| compound | space group | case | theory | remark | result |
|---|---|---|---|---|---|
| Al4Ca | I4/mmm | 0.2 at.% excess Al | r2SCAN + dilute-defect thermodynamics | this method missed its lab check on diffusion in compounds; a lower path may exist | effective E_a of diffusion by the Ca vacancy mechanism at 300 °C, basal plane, sum of formation and migration energies 2.82 eV; apparent basal-plane diffusion activation energy at 300 °C, Al antisite–vacancy complex mechanism, formation plus migration 1.84 eV; effective activation energy for divacancy-mediated diffusion in the basal plane at 300 °C (formation + migration) 2.50 eV; effective activation energy for Ca interstitial-mediated diffusion in the basal plane at 300 °C (formation + migration) 6.01 eV |
| CaSi2 | R-3m | 0.2 at.% excess Ca | r2SCAN + dilute-defect thermodynamics | this method missed its lab check on diffusion in compounds | effective E_a of diffusion by the Ca vacancy mechanism at 300 °C, basal plane, sum of formation and migration energies 3.67 eV; effective E_a of diffusion by the Si vacancy mechanism at 300 °C, basal plane, sum of formation and migration energies 0.62 eV; effective activation energy for divacancy-mediated diffusion in the basal plane at 300 °C (formation + migration) 3.36 eV; effective activation energy for Ca interstitial-mediated diffusion in the basal plane at 300 °C (formation + migration) 3.42 eV; effective activation energy for Si interstitial-mediated diffusion in the basal plane at 300 °C (formation + migration) 3.24 eV |